DFT results

When an isolated slab with 5 metal-atom layers built from bulk ferroelectric Pca21 ZrO2 in the (111) orientation (polar axis ∥ c, 1 × (O → N at the P+ surface, O → F at the P− surface)/46 Å²) is calculated with r2SCAN+rVV10 (remark: the same calculation in HSE06 missed its lab check; the k-mesh can miss a band edge), the depth of the bulk valence band maximum below the vacuum level of the positive polar face is 6.85 eV and the bulk-referenced IP on the negative side of the polarization is 7.16 eV.
When the reaction Ru(tmm)(CO)3 → C7H5O3Ru* + H* (by C-H scission; Ru(tmm)(CO)3 = tricarbonyl(trimethylenemethane)ruthenium) at a full inhibitor layer of acetylacetone (enol) (bound by Hacac → C5H7O2* + ½ H2; 2.7 per nm²), less one molecule per cell, on clean W(110) surface (1.48 nm² supercell) is calculated with optB88-vdW//r2SCAN+rVV10 (remark: not checked against measurements), the energy of the transition state with respect to the separated reactants is -3.58 eV, the ΔE‡ (from the adsorbed state) is 0.46 eV, the TS energy on the inhibited surface relative to that on the uninhibited surface, each at its best site is 1.01 eV and the energy change of reaction from isolated reactants to adsorbed products is -4.15 eV.